Calculated properties

At the HSE06 hybrid DFT level, a defect pair of a substitutional Mg impurity at the Zr site and a substitutional Cl impurity at the O site in m-ZrO2 (charge 0, spin 1/2, on the O site with 3 Zr at a mean 2.09 Å, about C1 symmetry, nucleus: Zr with 6 O at 2.05 to 2.25 Å and 1 Cl at 2.67 Å, 5.1 Å from the atom with the most spin) (remark: this charge is never the stable one; the isotropic part is numerically unsure by about 3 MHz; the isotropic part lacks core polarization) shows a ⁹¹Zr principal hyperfine coupling constant of smallest magnitude of -1.06 MHz, an intermediate-magnitude principal value of the ⁹¹Zr hyperfine tensor of -1.19 MHz and an A(⁹¹Zr) principal value (largest in magnitude) of -6.36 MHz. According to HSE06 hybrid DFT, a defect pair of a substitutional Mg impurity at the Hf site and a substitutional F impurity at the O site in HfZrO4 [Pc] (polar orthorhombic phase, Hf and Zr in alternate (001) planes, charge 0, spin 1/2, on the O site with 1 Hf and 2 Zr at a mean 2.11 Å, about C1 symmetry, nucleus: Zr with 7 O at 2.01 to 2.27 Å, 2.27 Å from the atom with the most spin) (remark: this charge is never the stable one; the isotropic part is numerically unsure by about 3 MHz; the isotropic part lacks core polarization) has a ⁹¹Zr principal hyperfine coupling constant of smallest magnitude of 8.41 MHz, an intermediate-magnitude principal value of the ⁹¹Zr hyperfine tensor of 8.47 MHz and an A(⁹¹Zr) principal value (largest in magnitude) of 9.20 MHz. According to HSE06 hybrid DFT, a substitutional Zr impurity at the Mg site in periclase (MgO) (charge 0, spin 1, about D4h symmetry, nucleus: Zr with 6 O at 2.21 to 2.28 Å, part of the defect and with the most spin) (remark: hardly checked against measurements for such a metal; much of the isotropic part may be the PAW potential's error; the isotropic part is numerically unsure by about 3 MHz; the orbital term is left out, and may be large; the isotropic part lacks core polarization) has a ⁹¹Zr principal hyperfine coupling constant of smallest magnitude of 97.9 MHz, an intermediate-magnitude principal value of the ⁹¹Zr hyperfine tensor of 129 MHz and an A(⁹¹Zr) principal value (largest in magnitude) of 129 MHz. At the HSE06 hybrid DFT level, a defect pair of a substitutional Zr impurity at the Hf site and a substitutional Sn impurity at the Hf site in monoclinic HfO2 (charge -1, spin 1/2, about C1 symmetry, nucleus: Zr with 7 O at 2.02 to 2.27 Å, part of the defect, 3.87 Å from the atom with the most spin) (remark: this charge is never the stable one; the isotropic part is numerically unsure by about 3 MHz; the isotropic part lacks core polarization) shows a ⁹¹Zr principal hyperfine coupling constant of smallest magnitude of 0.13 MHz, an intermediate-magnitude principal value of the ⁹¹Zr hyperfine tensor of -0.87 MHz and an A(⁹¹Zr) principal value (largest in magnitude) of -3.19 MHz.